Q: What does rev-vdW-DF2 give for Sn4Ge4Se7S5 [P1] (remark: doubtful: the cell and its end members may not have kept one structure)?
A: The ΔE_mix vs. P21/c SnGeSe3 and P21/c SnGeS3 is 10.83 meV atom⁻¹.

Q: What does HSE06 give for the neutral O interstitial (O_i) in KIBr6 [P-1, triclinic] (24-atom cell)?
A: The calculated widest band gap in the vicinity of the Fermi level is 2.775 eV and the calculated gap between the highest occupied and lowest unoccupied levels is 2.775 eV.

Q: What does r2SCAN+SOC give for zirconium monogermanide [Cmcm, orthorhombic]?
A: The mean density of states in a window of roughly ±0.2 eV centred on E_F is 0.332 states/eV per atom and the ⟨v_F⟩ is 4.001 10⁵ m/s.

Q: What does r2SCAN+SOC give for KTlS [P21/m]?
A: The calculated lowest direct bandgap is 2.051 eV.

Q: What does HISS give for Hf3Ti2S10 [C2/m, monoclinic]?
A: The calculated band gap E_g is 1.6 eV.

Task: estimate the HSE03 result for ScPd14Ag [P4/mmm, tetragonal].
Answer: mean density of states in a window of roughly ±0.4 eV centred on E_F 0.875 states/eV per atom

Task: estimate the LDA result for a neutral Ni vacancy in NiAg2Cu5 [Pmmm] (32-atom cell).
Answer: mean density of states in a window of roughly ±0.4 eV centred on E_F 0.413 states/eV per atom

Task: estimate the AM05 result for a Mo-on-Pd substitution (MoPd) in CsCl-type PdAl (1 in 16) (remark: doubtful: it includes the strain energy of another functional's geometry).
Answer: ΔE_sub 1.7 eV

Q: What does r2SCAN+D3(BJ)-ATM give for RhAsS [P213]?
A: The mean atomic volume is 16 Å3/atom.

Task: estimate the r2SCAN+SOC result for ZrMo3C2N2 (010) [C2/m, monoclinic] (7.4 Å film).
Answer: work function 3.6 eV

Task: estimate the optB88-vdW result for BaRuPtO6 (11-20) [P312, trigonal] (5.3 Å film).
Answer: largest local spin magnetic moment μ_spin 0.825 μB

Q: What does PBEsol give for W2Rh9Zn [P4/mmm, tetragonal]?
A: The mean density of states in a window of roughly ±0.4 eV centred on E_F is 0.765 states/eV per atom.

Task: estimate the r2SCAN+rVV10 result for VFePtPd (100) [I-4m2, tetragonal] (3.8 Å film).
Answer: calculated band gap E_g 0.0 eV

Task: estimate the r2SCAN+rVV10+SOC result for an ultrathin sheet of Ge4SSe2Te [Pm, monoclinic] (1 layer).
Answer: calculated band gap E_g 1.4 eV

Task: estimate the LDA result for Ti4CrN5 [R-3m, rhombohedral].
Answer: mean density of states in a window of roughly ±0.4 eV centred on E_F 0.508 states/eV per atom, spin polarization ratio near the Fermi energy 11.44 % and largest local spin magnetic moment μ_spin 2.094 μB

Q: What does PBEsol give for the neutral C interstitial (C_i) in Ca2Pd3Au [R-3m, rhombohedral] (24-atom cell, from the pure elements)?
A: The formation enthalpy is 2.2 eV.